Simulation summary

At the DFT (PBEsol) level, Al substituting for Fe (15-fold site) in Fe5Si3 (P63/mcm) (1 in 20) shows an energy of substitution of 0.03 eV.
According to PET-OMat-S (machine-learned potential), Zn on the Si site in Ca4Al3Si (Pmm2) (1 in 4) has an energy of substitution of 0.70 eV.
At the vdW-DF3-opt1 level, Sb on the P site (site 2 of 4) in ordered In0.875Al0.125P0.5As0.5 (Cm) (1 in 12) (remark: doubtful: it includes the strain energy of another functional's geometry) shows an energy of substitution of 0.48 eV.
According to DFT (PBEsol), Sb substituting for S (next to 1 Cu and 3 Ti) in Cu2Ti3CrS8 (R-3m) (1 in 16) (remark: not the ground state) has an energy of substitution of 2.61 eV.
At the r²SCAN+rVV10 level, Sb substituting for Se in Y2CSe (P63/mmc) (1 in 8) shows an energy of substitution of 3.35 eV.
At the hybrid DFT (HSE06) level, Li on the Zn site in ZnSn2 (Fm-3m) (1 in 8) (remark: doubtful) shows an energy of substitution of -0.69 eV.
According to hybrid DFT (HSE06), Si on the Ti site in Sn2TiO4 (P42/mbc) (1 in 4) has an energy of substitution of 2.14 eV.
At the DFT (PBEsol) level, Hg on the Al site in B2 PdAl (Pm-3m) (1 in 16) (remark: doubtful) shows an energy of substitution of 1.44 eV.